Computed values

At the GGA-PBE level, chalcopyrite InLiS2 shows an elastic Debye temperature of 263.2 K.

According to r²SCAN, MoNb2O8V (space group Cmm2) (remark: not the ground state) has a density of states within about 0.4 eV of the Fermi level of 0.233 states/eV per atom, a spin polarisation near the Fermi level of 49.94 % and a largest spin moment on one atom of 1.412 μB.

At the PET-MAD-S 1.6 (machine-learned potential) level, YScIn2N4 (space group R-3m) (R-3m order with 33% unlike pairs) shows a bulk modulus of 176 GPa.

At the r2SCAN+D3(BJ) level, Al3B5P8 (space group P3m1) shows a volume of 16 Å³ per atom.

At the PET-OMAD-S (machine-learned potential) level, Li4NbO4 (space group I4/m) (at 12 GPa) shows a volume of 9 Å³ per atom.

According to SevenNet-l3i5 (machine-learned potential), CdZnTe2 (space group P3m1) has a volume of 33 Å³ per atom.

At the GGA-PBEsol level, TiTaAl6 (space group C2/m) (+2% biaxial strain in the (001) plane) shows a longest distance from Ti to its first shell of neighbours of 2.919 Å and a strain normal to the (001) plane of -1.158 %.

At the GGA-PBEsol level, N2SiZn (space group P3m1) (remark: without LO-TO splitting) shows a highest zone-center phonon of 1000 cm⁻¹.

At the GFN1-xTB (tight binding) level, As5Ga4In (space group R3m) shows a lowest optical phonon at the zone centre (negative if imaginary) of 22.97 cm⁻¹.

At the LDA level, AlWN2 (space group P-6m2) (on the lattice of VWN2) shows a density of states within about 0.4 eV of the Fermi level of 0.343 states/eV per atom.

At the PET-OMAD-S (machine-learned potential) level, Hf2Ti2C3N (space group R-3m) shows an elastic constant C44 of 192.7 GPa.

At the GGA-PBE level, orthorhombic PtSi (+2% biaxial strain in the (001) plane, other dimensions held) shows a density of states within about 0.2 eV of the Fermi level of 0.251 states/eV per atom, an energy relative to the unstrained cell of 13.51 meV/atom and a mean in-plane stress, positive in tension of 6.677 GPa.